First-principles data

Crystal & Space group & Theory & Remark & Formation energy [eV atom⁻¹] \\
\hline
AlBN2 & Amm2 & rev-vdW-DF2 & - & -0.95 \\
TiVCN & R3m & r2SCAN+rVV10 & doubtful: it includes the strain energy of another functional's geometry & -1.25 \\